Simulation summary

1. rhombohedral PbZnSSe (space group R3m): DFT-PBEsol enthalpy of formation -0.45 eV/atom